First-principles data

γ-Y2Si2O7 (P21/c) was studied in PBEsol, at the ground state's structure, where its estimated depth of Ce³⁺'s 5d level below the conduction band equals 0.47 eV. orthorhombic Sr₂LaGaO₅ (Fmmm) was studied in r2SCAN+U, at the ground state's structure, where its estimated depth of Ce³⁺'s 5d level below the conduction band equals 0.53 eV.